Calculated properties

La2BiGaBr3 (P4/mmm, no. 123) by PET-OMAD-S (machine-learned potential) (remark: doubtful: the cell and its end members may not have kept one structure) → formation energy referenced to the Pm-3m phases of La3GaBr3 and Bi3GaBr3 -0.083 meV per atom